Simulation summary

r2SCAN+U gives MgMoO3 (Cmcm) a ΔEf of -2.23 eV atom⁻¹. r²SCAN predicts that Rb3Ti4F16 (P-4m2, #115) (remark: the magnetic order is undecided) has a net spin moment of 0.13 μB per atom. r2SCAN+rVV10 gives Y3S5 (P21/c) an atomic volume of 21.4 Å3/atom. r2SCAN+rVV10 predicts that MgRu2O6 (Pbcn, #60) has a maximum on-site magnetic moment of 1.24 μB, a magnetization of 0.00 T and a ferromagnetic stabilization energy relative to the lowest competing magnetic order of -138 meV per magnetic atom. r²SCAN predicts that AlMo4N5 (Pm) has an atomic volume of 9.7 Å3/atom. r2SCAN+U gives CrMoO4 (Cmmm) a ΔEf of -2.16 eV atom⁻¹. r²SCAN gives the (102) surface of ZrTiVMnGe2 (Pmc21) a surface energy γ of 1.67 J/m². r²SCAN predicts that the K2Na2VMo3O12 (311) surface (Fmmm, #69) (remark: perhaps lowered by a distortion) has a surface energy γ of 0.64 J/m². r²SCAN gives Ba2Ir2S5 (P1, #1) an atomic volume of 27.4 Å3/atom. HSE predicts that tetragonal BiCoO3 (P4mm) has a calculated direct band gap of 3.24 eV. r²SCAN gives Li25PdTe13 (Pmmm) a net spin moment of 0.00 μB per atom. r2SCAN+rVV10 predicts that Sc2Te2Se (Fddd, #70) has a density of 5.09 g/cm^3, an energy relative to competing phases of 10 meV/atom and an energy of cohesion of 4.84 eV atom⁻¹. r2SCAN+rVV10 gives the cadmium telluride (10-10) surface (P-3m1, #164) a surface energy γ of 0.20 J/m². r2SCAN+U predicts that Y2Cr2O7 (I41/a, #88) has a maximum on-site magnetic moment of 1.76 μB, a magnetization of 0.38 T and a ferromagnetic stabilization energy relative to the lowest competing magnetic order of 17 meV per magnetic atom. r²SCAN gives Li3La2V4O12 (P42/mmc) an atomic volume of 10.9 Å3/atom. r2SCAN+rVV10 gives Cu2SnPS4F (P21/c) a density of 4.16 g/cm^3, an energy relative to competing phases of 56 meV/atom and an energy of cohesion of 3.85 eV atom⁻¹.